crystal & system & functional & remark & result \\
\hline
methylated amorphous SiO2 (a model of SiOCH), with 2.8 Si-CH3 and 1.4 OH per nm² & reaction O-H* + Ru(dmbd)(CO)3 → O-Ru(CO)3(dmbd·H)* (Ru(dmbd)(CO)3 = tricarbonyl(2,3-dimethylbutadiene)ruthenium) at a full inhibitor layer of acetic acid (bound by AcOH + OH* → C2H3O2* + H2O; 0.7 per nm²), 1.45 nm² cell, gas at 10 Pa & transition-state theory on HSE06-D3(BJ)//r2SCAN+rVV10 & not checked against measurements; an unconfirmed saddle; one patch of a glass that a learned potential made; the product can fall back, so it assumes a further step that takes 1 s; the slab may have a lower form; with estimated vibrations & log10 of net reaction events per site per second at 150 °C, disregarding competing reactions -35.3; log10 of net reaction events per site per second at 250 °C, disregarding competing reactions -31.5; log10 of net reaction events per site per second at 350 °C, disregarding competing reactions -28.9 \\
bare molybdenum(110) & reaction [C5H7O2]* + MoCl5 → Cl* + [C5H7O2]MoCl4* at a full inhibitor layer of acetylacetone (enol) (bound by Hacac → C5H7O2* + ½ H2; 3.3 per nm²), in-plane cell area 1.54 nm², pressure of the gas 10 Pa & transition-state theory on rev-vdW-DF2//r2SCAN+rVV10 & not checked against measurements; each molecule is taken to wait as the bound ion; from a constrained structure, not a true saddle; the adsorbed precursor is ionized, so this holds only at about one per cell; the product can fall back, so it assumes a further step that takes 1 s; with estimated vibrations & log10 of net reaction events per site per second at 250 °C, disregarding competing reactions -4.2; log10 of net reaction events per site per second at 400 °C, disregarding competing reactions -6.1; log10 of net reaction events per site per second at 550 °C, disregarding competing reactions -7.6 \\
amorphous Al2O3 surface bearing 7.2 OH groups per nm² & reaction C6H13S* + H2 → HexSH + H* at a full inhibitor layer of hexanethiol (bound by HexSH + OH* → C6H13S* + H2O; 4.5 per nm²), in-plane cell area 1.11 nm², pressure of the gas 10 Pa & transition-state theory on rev-vdW-DF2//r2SCAN+rVV10 & r2SCAN+rVV10 missed its lab check on layers' densities and losses; an upper limit; one patch of a glass that a learned potential made; the slab has a lower form & log10 of net reaction events per site per second at 150 °C, disregarding competing reactions -17.7; log10 of net reaction events per site per second at 250 °C, disregarding competing reactions -13.8; log10 of net reaction events per site per second at 350 °C, disregarding competing reactions -11.1; log10 of net reaction events per site per second at 450 °C, disregarding competing reactions -9.2 \\
amorphous TiO2 surface bearing 4.1 OH groups per nm² & reaction [C4H9S]* + MoO2Cl2 → Cl* + [C4H9S]MoO2Cl at a full inhibitor layer of butanethiol (bound by BuSH + OH* → C4H9S* + H2O; 2.7 per nm²), less one molecule per cell,, in-plane cell area 1.46 nm², pressure of the gas 10 Pa & transition-state theory on rev-vdW-DF2//r2SCAN+rVV10 & not checked against measurements; no saddle was found; one patch of a glass that a learned potential made; the adsorbed product is only the whole precursor, with a bridging ligand; the products lie above the transition state; with estimated vibrations & log10 of net reaction events per site per second at 250 °C, disregarding competing reactions 4.2; log10 of net reaction events per site per second at 400 °C, disregarding competing reactions 4.2; log10 of net reaction events per site per second at 550 °C, disregarding competing reactions 4.1 \\
non-crystalline Si3N4 with 4.3 surface NH2 and 4.3 surface NH per square nanometer & reaction N-[C3H7Cl2Si]* + Hf(NMe2)4 → N-Hf(NMe2)3* + [C3H7Cl2Si]NMe2 (Hf(NMe2)4 = tetrakis(dimethylamido)hafnium) at a full inhibitor layer of trichloro(propyl)silane (bound by Si(nPr)Cl3 + H* → SiC3H7Cl2* + HCl; 2.6 per nm²), less one molecule per cell,, in-plane cell area 1.16 nm², pressure of the gas 10 Pa & transition-state theory on optB88-vdW//r2SCAN+rVV10 & not checked against measurements; a higher saddle may lie on the way; from a constrained structure, not a true saddle; its edge-sharing tetrahedra may be unusually reactive; one patch of a glass that a learned potential made; the separated products may be too high; the slab has a lower form; with estimated vibrations & log10 of net reaction events per site per second at 150 °C, disregarding competing reactions -32.5; log10 of net reaction events per site per second at 250 °C, disregarding competing reactions -27.6; log10 of net reaction events per site per second at 350 °C, disregarding competing reactions -24.2 \\
a-MoO3 with 4.1 OH/nm² (Mo native oxide model) & reaction O-H* + HfCl4 → O-HfCl3* + HCl at a full inhibitor layer of butylphosphonic acid (bound by BuPO3H2 + OH* → PC4H10O3* + H2O; 3.4 per nm²), less one molecule per cell,, in-plane cell area 1.46 nm², pressure of the gas 10 Pa & transition-state theory on optB88-vdW//r2SCAN+rVV10 & not checked against measurements; a structure isn't fully relaxed; from a constrained structure, not a true saddle; one patch of a glass that a learned potential made; the reference layer relaxed to a lower form; with estimated vibrations & log10 of net reaction events per site per second at 150 °C, disregarding competing reactions 4.2; log10 of net reaction events per site per second at 250 °C, disregarding competing reactions 4.1; log10 of net reaction events per site per second at 350 °C, disregarding competing reactions 4.1 \\
Ru(0001), with a full layer of H in fcc hollows & reaction HfCl4 → HfCl3* + Cl*, 1.01 nm² cell, gas at 10 Pa & transition-state theory on rev-vdW-DF2//r2SCAN+rVV10 & this method missed its lab check on sticking probabilities; another reaction may be faster; the product can fall back, so it assumes a further step that takes 1 s & log10 of net reaction events per site per second at 150 °C, disregarding competing reactions -14.0; log10 of net reaction events per site per second at 250 °C, disregarding competing reactions -13.8; log10 of net reaction events per site per second at 350 °C, disregarding competing reactions -13.6; log10 of net reaction events per site per second at 450 °C, disregarding competing reactions -13.5 \\
bare platinum(111) & reaction MoO2Cl2 → MoO2Cl* + Cl* at a full inhibitor layer of bis(dimethylamino)dimethylsilane (bound by SiMe2(NMe2)2 → SiC6H17N2* + ½ H2; 1.2 per nm²), in-plane cell area 1.67 nm², pressure of the gas 10 Pa & transition-state theory on rev-vdW-DF2//r2SCAN+rVV10 & not checked against measurements; from a constrained structure, not a true saddle; the product can fall back, so it assumes a further step that takes 1 s; with estimated vibrations & log10 of net reaction events per site per second at 250 °C, disregarding competing reactions 4.2; log10 of net reaction events per site per second at 400 °C, disregarding competing reactions 1.1; log10 of net reaction events per site per second at 550 °C, disregarding competing reactions -1.4 \\
bare tungsten(110) & reaction Mo(PhEt)2 → C16H19Mo* + H* (by C-H scission; Mo(PhEt)2 = bis(ethylbenzene)molybdenum) at a full inhibitor layer of bis(dimethylamino)dimethylsilane (bound by SiMe2(NMe2)2 → SiC4H12N* + C2H6N*; 1.3 per nm²), less one molecule per cell,, in-plane cell area 1.48 nm², pressure of the gas 10 Pa & transition-state theory on optB88-vdW//r2SCAN+rVV10 & not checked against measurements; a structure isn't fully relaxed; crowded by its periodic images; with estimated vibrations & log10 of net reaction events per site per second at 150 °C, disregarding competing reactions 3.3; log10 of net reaction events per site per second at 250 °C, disregarding competing reactions 4.1; log10 of net reaction events per site per second at 350 °C, disregarding competing reactions 4.1 \\
Si0.5Ge0.5(100)-(2×1):H (1 H per dimer atom) & reaction Ge-H* + aniline → Ge-NHPh* + H2, in-plane cell area 1.22 nm², pressure of the gas 10 Pa & transition-state theory on ωB97M-V//r2SCAN+rVV10 & r2SCAN+rVV10 missed its lab check on sticking probabilities; from a constrained structure, not a true saddle; one random arrangement of the alloy; with estimated vibrations & log10 of net reaction events per site per second at 150 °C, disregarding competing reactions -23.0; log10 of net reaction events per site per second at 250 °C, disregarding competing reactions -18.7; log10 of net reaction events per site per second at 350 °C, disregarding competing reactions -15.8; log10 of net reaction events per site per second at 450 °C, disregarding competing reactions -13.7 \\
Si(100)-2×1:H, with a single H on every dimer atom & reaction [C4H9O3P]H* + Hf(NMe2)4 → [C4H9O3P]Hf(NMe2)3* + HNMe2 (Hf(NMe2)4 = tetrakis(dimethylamido)hafnium) at a full inhibitor layer of butylphosphonic acid (bound by BuPO3H2 + H* → PC4H10O3* + H2; 5.1 per nm²), less one molecule per cell,, in-plane cell area 1.18 nm², pressure of the gas 10 Pa & transition-state theory on rev-vdW-DF2//r2SCAN+rVV10 & not checked against measurements; with estimated vibrations & log10 of net reaction events per site per second at 150 °C, disregarding competing reactions -17.7; log10 of net reaction events per site per second at 250 °C, disregarding competing reactions -15.5; log10 of net reaction events per site per second at 350 °C, disregarding competing reactions -14.0 \\
amorphous HfO2 surface bearing 6.7 OH groups per nm² & reaction O-H* + AsH3 → O-AsH2* + H2, in-plane cell area 1.19 nm², pressure of the gas 10 Pa & transition-state theory on ωB97M-V//r2SCAN+rVV10 & r2SCAN+rVV10 missed its lab check on sticking probabilities; a lower path may exist; one patch of a glass that a learned potential made; with estimated vibrations & log10 of net reaction events per site per second at 150 °C, disregarding competing reactions -23.0; log10 of net reaction events per site per second at 250 °C, disregarding competing reactions -18.4; log10 of net reaction events per site per second at 350 °C, disregarding competing reactions -15.2; log10 of net reaction events per site per second at 450 °C, disregarding competing reactions -12.9 \\
bare TiN(100) & reaction Ru(dmbd)(CO)3 → Ru(CO)3* + dmbd* (Ru(dmbd)(CO)3 = tricarbonyl(2,3-dimethylbutadiene)ruthenium) at a full inhibitor layer of acetylacetone (enol) (bound by Hacac → C5H7O2* + ½ H2; 3.4 per nm²), 1.78 nm² cell, gas at 10 Pa & transition-state theory on r2SCAN+rVV10 & not checked against measurements; from a constrained structure, not a true saddle; its electronic state is in doubt; the final products' energy is unknown; with estimated vibrations & log10 of net reaction events per site per second at 150 °C, disregarding competing reactions -72.0; log10 of net reaction events per site per second at 250 °C, disregarding competing reactions -58.9; log10 of net reaction events per site per second at 350 °C, disregarding competing reactions -50.0 \\
amorphous Ta2O5 surface bearing 4.7 OH groups per nm² & reaction O-H* + Ru(EtCp)2 → O-Ru(EtCp)* + EtCpH (Ru(EtCp)2 = bis(ethylcyclopentadienyl)ruthenium) at a full inhibitor layer of butanethiol (bound by BuSH + OH* → C4H9S* + H2O; 3.1 per nm²), in-plane cell area 1.27 nm², pressure of the gas 10 Pa & transition-state theory on ωB97M-V//r2SCAN+rVV10 & not checked against measurements; from a constrained structure, not a true saddle; one patch of a glass that a learned potential made; the separated products may be too high; the slab has a lower form; with estimated vibrations & log10 of net reaction events per site per second at 150 °C, disregarding competing reactions -11.6; log10 of net reaction events per site per second at 250 °C, disregarding competing reactions -9.7; log10 of net reaction events per site per second at 350 °C, disregarding competing reactions -8.5 \\
hydroxylated ZrO2(-111) in the monoclinic phase, with 4.5 bridging OH/nm² & reaction O-H* + Ru(EtCp)2 → O-Ru(EtCp)* + EtCpH (Ru(EtCp)2 = bis(ethylcyclopentadienyl)ruthenium) at a full inhibitor layer of bis(dimethylamino)dimethylsilane (bound by SiMe2(NMe2)2 + H* → SiC4H12N* + C2H7N; 2.3 per nm²), less one molecule per cell,, in-plane cell area 1.33 nm², pressure of the gas 10 Pa & transition-state theory on r2SCAN+rVV10 & not checked against measurements; with estimated vibrations & log10 of net reaction events per site per second at 150 °C, disregarding competing reactions -20.4; log10 of net reaction events per site per second at 250 °C, disregarding competing reactions -16.9; log10 of net reaction events per site per second at 350 °C, disregarding competing reactions -14.5 \\
bare Co(0001) & reaction Ru(tmm)(CO)3 → Ru(tmm)(CO)2* + CO* (Ru(tmm)(CO)3 = tricarbonyl(trimethylenemethane)ruthenium) at a full inhibitor layer of aniline (bound by aniline → C6H6N* + ½ H2; 2.0 per nm²), less one molecule per cell,, 1.47 nm² cell, gas at 10 Pa & transition-state theory on optB88-vdW//r2SCAN+rVV10 & not checked against measurements; from a constrained structure, not a true saddle; with estimated vibrations & log10 of net reaction events per site per second at 150 °C, disregarding competing reactions 4.2; log10 of net reaction events per site per second at 250 °C, disregarding competing reactions 4.2; log10 of net reaction events per site per second at 350 °C, disregarding competing reactions 4.1 \\
Cu2O(100) with 5.6 bridging OH per nm² (a model of copper's native oxide) & reaction HfCp(NMe2)3 → Hf(C5H5)(NMe2)2* + NMe2* (with further changes of bonds; HfCp(NMe2)3 = (cyclopentadienyl)tris(dimethylamido)hafnium), 1.43 nm² cell, gas at 10 Pa & transition-state theory on rev-vdW-DF2//r2SCAN+rVV10 & this method missed its lab check on sticking probabilities; a lower path may exist; other bonds change too; the product can fall back, so it assumes a further step that takes 1 s; with estimated vibrations & log10 of net reaction events per site per second at 150 °C, disregarding competing reactions -2.2; log10 of net reaction events per site per second at 250 °C, disregarding competing reactions -2.6; log10 of net reaction events per site per second at 350 °C, disregarding competing reactions -3.6; log10 of net reaction events per site per second at 450 °C, disregarding competing reactions -5.4 \\